According to PBEsol, Bi3Zn2Mg2K in R-3m, No. 166 (remark: doubtful: the cell and its end members may not have kept one structure) has a ΔH_mix relative to KMg4Bi3 (R-3m) and KZn4Bi3 (R-3m) of -20.51 meV per atom.